Formula	Space group	Theory	Result	experiment
BaCaSn	P63/mmc	optB86b-vdW	density 4.60 g/cm³; energy above competing phases 74 meV/atom; states at Fermi level 0.13 per eV per atom	-
AgTi(PO4)2	C2/m	DFT-r2SCAN	density 3.90 g/cm³; energy above competing phases 45 meV/atom; cohesive energy 5.34 eV/atom	-
BaHfCl6	F-43m	r2SCAN+rVV10	density 3.78 g/cm³; energy above competing phases 43 meV/atom; cohesive energy 4.57 eV/atom	-
FeCoOsSi	F-43m	DFT-r2SCAN	density 11.41 g/cm³; cohesive energy 5.83 eV/atom; states at Fermi level 0.189 per eV per atom	-
ZnMn4O5	R3m	r2SCAN+U	density 4.69 g/cm³; energy above competing phases 14 meV/atom	-
KB2O3F	P63	DFT-PBE	density 2.47 g/cm³; cohesive energy 5.94 eV/atom	-
Sb6O13	Imm2	DFT-r2SCAN	density 5.69 g/cm³; energy above competing phases 55 meV/atom; cohesive energy 4.16 eV/atom	-
chalcopyrite MgSiP2	I-42d	DFT-r2SCAN	density 2.28 g/cm³; energy above competing phases -77 meV/atom; cohesive energy 3.81 eV/atom	density 2.296 g/cm³ (chalcopyrite, X-ray)
TlMgVO4	P63	DFT-r2SCAN	density 4.72 g/cm³; energy above competing phases 28 meV/atom; cohesive energy 5.20 eV/atom	-
CaZnPb	P63/mmc	DFT-r2SCAN	density 6.62 g/cm³; energy above competing phases 45 meV/atom; cohesive energy 2.57 eV/atom; states at Fermi level 0.08 per eV per atom	-
MgTi2N	P63/mmc	DFT-r2SCAN	density 3.81 g/cm³; energy above competing phases 72 meV/atom; cohesive energy 4.99 eV/atom; states at Fermi level 0.55 per eV per atom	-
Mn3CrS4	Pm	r2SCAN+rVV10	density 3.45 g/cm³; energy above competing phases 93 meV/atom; cohesive energy 4.27 eV/atom; states at Fermi level 0.22 per eV per atom	-
GaZr2AsS2	P-4m2	DFT-PBE	density 6.03 g/cm³; cohesive energy 5.23 eV/atom; states at Fermi level 0.14 per eV per atom	-
β-PtO2	Pnnm	DFT-r2SCAN	density 11.73 g/cm³; energy above competing phases -171 meV/atom; cohesive energy 4.41 eV/atom	PtO2 (P-3m1): density 10.2 g/cm³
SiCH6Br2	P-1	r2SCAN+D4	density 2.24 g/cm³	-
delafossite CuScO2	R-3m	r2SCAN+rVV10	density 4.63 g/cm³; energy above competing phases 22 meV/atom; cohesive energy 6.13 eV/atom	-
AgTi2VSe6	P312	r2SCAN+rVV10	density 5.58 g/cm³; energy above competing phases 26 meV/atom; cohesive energy 4.44 eV/atom; states at Fermi level 0.33 per eV per atom	-
CaMgP2S6	R3	DFT-r2SCAN	density 2.25 g/cm³; energy above competing phases 37 meV/atom; cohesive energy 3.87 eV/atom	-
CaBeO2	I-42d	DFT-r2SCAN	density 3.33 g/cm³; energy above competing phases 186 meV/atom; cohesive energy 5.80 eV/atom	-
Fe9Co4Si3	Fm-3m	DFT-r2SCAN	density 7.69 g/cm³; energy above competing phases 26 meV/atom; cohesive energy 4.94 eV/atom; states at Fermi level 0.70 per eV per atom	-
calcite-type LuBO3	-	r2SCAN+rVV10	density 6.96 g/cm³; energy above competing phases 21 meV/atom; cohesive energy 7.25 eV/atom	LuBO3 (phase not stated): density 6.9 g/cm³
MnTaO3F3	R3	r2SCAN+U	density 5.69 g/cm³; energy above competing phases 73 meV/atom	-
Tl3Ge2F11	I4/mmm	DFT-r2SCAN	density 5.82 g/cm³; cohesive energy 3.96 eV/atom	-
Ag3AuTe2	P21	r2SCAN+rVV10	density 9.28 g/cm³; energy above competing phases 25 meV/atom; cohesive energy 3.11 eV/atom	Ag3AuTe2 (petzite, cubic, I4132): density 8.7 g/cm³
Li3CuCl4	P-43m	DFT-r2SCAN	density 2.34 g/cm³; energy above competing phases 18 meV/atom; cohesive energy 3.41 eV/atom	-
AcHCl2	P63/mmc	rev-vdW-DF2	density 5.08 g/cm³; energy above competing phases 18 meV/atom	-
YMgMn4	F-43m	DFT-r2SCAN	density 4.94 g/cm³; cohesive energy 3.15 eV/atom; states at Fermi level 0.60 per eV per atom	-
Th2OCl	P-3m1	r2SCAN+rVV10	density 9.31 g/cm³; energy above competing phases 281 meV/atom; cohesive energy 6.35 eV/atom; states at Fermi level 0.42 per eV per atom	-
fluorite-type LuH2	Fm-3m	DFT-r2SCAN	density 9.45 g/cm³; cohesive energy 3.76 eV/atom; states at Fermi level 0.18 per eV per atom	density 9.22 g/cm³ (fluorite)
NbSeCl	P-3m1	vdW-DF-cx	density 5.61 g/cm³	-
Sr2Mn5Sb4F2	P-4m2	DFT-r2SCAN	density 5.32 g/cm³; energy above competing phases 28 meV/atom; cohesive energy 3.75 eV/atom	-
Ac2SeS2	Pnma	r2SCAN+D4	density 6.96 g/cm³; energy above competing phases 7 meV/atom	-